Computed values

We ran PET-OMat-S (machine-learned potential) on monoclinic W2NbTaSSe7 (Pm) (remark: doubtful: it includes the strain energy of another functional's geometry) and found that its formation energy is -0.7 eV/atom.
We ran DFT (PBEsol) on trigonal Sn4CuAu3 (P-3m1) and found that its formation energy is -0.2 eV/atom.